Crystal	Symmetry	Method	Reflectance at 450 nm [%]	Reflectance at 550 nm [%]	Reflectance at 633 nm [%]	Reflectance at 650 nm [%]
Y2RuCu	Fm-3m	DFT (r2SCAN)	47	50	55	55
LaNb6Sn5	R-3m	DFT (r2SCAN)	50	48	51	51
Ti2Pd5	C2/c	DFT (r2SCAN)	55	54	56	56
ScZrCoRu	F-43m	DFT (r2SCAN)	49	53	50	50
Pd8AuZn2	C2/m	DFT (r2SCAN)	57	62	65	65
Sc2NiCuC	P4/mmm	DFT (r2SCAN)	42	50	46	45
ScZr2Rh	Immm	DFT (r2SCAN)	50	58	58	58
Ti2Mn2Sn	Cmmm	DFT (r2SCAN)	50	50	49	50
MnRhZn2	Fm-3m	DFT (r2SCAN)	60	56	55	56
ScNb5C5	C2/m	DFT (r2SCAN)	46	51	50	50
Au2Zn2Sb	I4/mmm	DFT (r2SCAN)	66	68	69	68
Y3PdIn2Al3	P-62m	DFT (r2SCAN)	49	53	51	51